Calculated properties

With r²SCAN, we obtain for a (10-2)-oriented surface of monoclinic GdTa3O9 in P2_1/m, #11 an ionization potential of 7.1 eV.

With r²SCAN, we obtain for the (11-20) surface of Ba7Sn(BO3)6 in R-3 an ionization potential of 3.7 eV.

With r²SCAN+rVV10, we obtain for the (31-1) surface of Ba2YAg5S6 in C2/m an ionization potential of 4.8 eV.

Calculations on a (110)-oriented surface of tetragonal Na2Zn2O3 in P4_32_12, #96 with r²SCAN yield an ionization potential of 4.3 eV.

Calculations on a (110)-oriented surface of triclinic Zn5O2(AsO4)2 in P-1, #2 with r²SCAN+U yield an ionization potential of 6.9 eV.

With r²SCAN, we obtain for a (010)-oriented surface of orthorhombic Mg2GaSbN4 in Pmn2_1, #31 an ionization potential of 4.9 eV.

With r²SCAN+D4, we obtain for a (010)-oriented surface of orthorhombic TiS5 in Cmcm, #63 an ionization potential of 5.4 eV.

Calculations on a (101)-oriented surface of Sr2ZnGe2O7 melilite with r²SCAN yield an ionization potential of 5.8 eV.

With r²SCAN, we obtain for a (10-1)-oriented surface of monoclinic cadmium orthovanadate in P2_1, #4 an ionization potential of 6.7 eV.

Calculations on a (001)-oriented surface of tetragonal AgHg2AlS4 in I-42m, #121 with r²SCAN yield an ionization potential of 5.8 eV.

With r²SCAN+rVV10, we obtain for a (0001)-oriented surface of trigonal Bi2Sn2Te5 in P-3m1, #164 an ionization potential of 5.1 eV.

With r²SCAN, we obtain for a (0001)-oriented surface of rhombohedral LiGdTe2 in R-3m, #166 an ionization potential of 4.4 eV.

Calculations on a (001)-oriented surface of Ruddlesden-Popper K3Zn2F7 with r²SCAN yield an ionization potential of 5.6 eV.

With r²SCAN, we obtain for a (111)-oriented surface of cubic PtIn6Ga2O8 in Fm-3m, #225 an ionization potential of 5.4 eV.

With r²SCAN+rVV10, we obtain for a (11-20)-oriented surface of rhombohedral ordered Mg0.5Zn0.5Te0.5Se0.5 in R3m, #160 an ionization potential of 5.7 eV.

Calculations on a (010)-oriented surface of monoclinic aluminium selenide in Cc, #9 with r²SCAN yield an ionization potential of 6.0 eV.

With r²SCAN, we obtain for a (11-1)-oriented surface of monoclinic Na2ZnO2 in P2_1/c, #14 an ionization potential of 3.6 eV.

Calculations on a (100)-oriented surface of alpha-disodium disilicate with r²SCAN yield an ionization potential of 5.8 eV.

Calculations on the (130) surface of BaNdCuTe3 in Cmcm with r²SCAN (remark: 4f levels left out) yield an ionization potential of 4.2 eV.

Calculations on a (10-1)-oriented surface of β-LiErO2 with r²SCAN (remark: 4f levels left out) yield an ionization potential of 5.2 eV.

With GGA-PBEsol, we obtain for a (11-20)-oriented surface of trigonal CaCd4Te5 in P3m1, #156 an ionization potential of 5.2 eV.

Calculations on a (11-26)-oriented surface of rhombohedral Ba2La2MgTi3O12 in R-3m, #166 with r²SCAN yield an ionization potential of 5.6 eV.

Calculations on a (101)-oriented surface of tetragonal cadmium oxyorthosilicate in P4/nmm, #129 with r²SCAN+rVV10 yield an ionization potential of 6.0 eV.

With r²SCAN, we obtain for a (10-12)-oriented surface of trigonal LuSc2N3 in P-3m1, #164 an ionization potential of 3.5 eV.